Calculations on KBaI3 (Cmcm) with r2SCAN+rVV10+SOC yield an electron band mass of 0.72 m_e. Calculations on Ga$_{2}$BAlN$_{3}$P (Pm) with r2SCAN yield an electron band mass of 0.25 m_e. Calculations on HgAl$_{4}$Sb$_{4}$S (R3m) with WC yield an electron band mass of 0.10 m_e. With WC, we obtain for ordered Cs$_{0.5}$Na$_{0.5}$MgAs (P4mm) an electron band mass of 0.13 m_e. With PBEsol, we obtain for ordered Zn$_{0.75}$Cd$_{0.25}$S$_{0.25}$Te$_{0.75}$ (Cm) an electron band mass of 0.09 m_e. With HISS, we obtain for ordered Mg$_{0.75}$Zn$_{0.25}$S$_{0.75}$Te$_{0.25}$ (Pm) an electron band mass of 0.25 m_e. With HSE06, we obtain for FrKAg$_{2}$Te$_{2}$ (P-3m1) an electron band mass of 0.13 m_e. With LDA, we obtain for ScTaO$_{4}$ (scandium tantalate) (I4$_{1}$md) an electron band mass of 0.84 m_e. With BEEF-vdW, we obtain for Ge4S7O (Cm) an electron band mass of 0.49 m_e. With r2SCAN, we obtain for ordered K$_{2}$Si$_{0.5}$Ge$_{0.5}$As$_{2}$ (I222) an electron band mass of 1.15 m_e. Calculations on Ag$_{2}$HfI$_{6}$ (R-3) with rVV10 (remark: doubtful) yield an electron band mass of 0.82 m_e. With r2SCAN, we obtain for Ca$_{2}$Au$_{2}$SeTeF$_{2}$ (P4mm) an electron band mass of 0.25 m_e. With BEEF-vdW, we obtain for In5P4Sb (I-4) an electron band mass of 0.03 m_e. With r2SCAN+D3(BJ)-ATM, we obtain for In2Al3PAs4 (I-4m2) an electron band mass of 0.12 m_e. With r2SCAN+SOC, we obtain for Tl2ZnGeS4 (#121) an electron band mass of 0.33 m_e. With r2SCAN, we obtain for RbKAu2SeS (Amm2) an electron band mass of 0.41 m_e.